Computed values

## half-Heusler BiNiY [F4̄3m, cubic], -2% biaxial strain in the (001) plane
PET-OMat-S+D3(BJ) (machine-learned potential) results
mean atomic volume: 21.2 Å³/atom